DFT results

r2SCAN+rVV10 run on F-terminated m-HfO₂(1̄11) (18.3 F nm⁻²), P atom (bonded to 3 H, and to Hf of the surface) of intact adsorbed PH3, surface coverage 0.76 nm⁻² (remark: the surface is metastable, as it has a lower form; a bond of the surface opens) finished: bond length P-H = 1.41 Å, bond length P-Hf (to the surface) = 2.94 Å, height above the adsorbate-free surface's top heavy atom = 0.7 Å